At the HSE06 level, Ba4SeTe3 [Pmmm] (-2.4% biaxial strain in the (001) plane, other dimensions held) shows a calculated band gap of 2.22 eV.